Calculated properties

We ran LAK + Landauer transport on Mg at the Σ3 (111)[1-10] symmetric tilt grain boundary (coherent twin) in fcc Rh (substituting for Rh, 1.33 solute atoms per nm²) (remark: the same calculation in r2SCAN missed its lab check on pure metals' clean boundaries; may not be converged) and found that its solute-induced increase in specific grain boundary resistance is 0.0787 fΩ m², its specific resistance is 0.146 fΩ m², its ⟨R⟩, average electron reflection probability is 24.6 % and its G/A (Landauer) is 1.687 ×10¹⁵ S/m².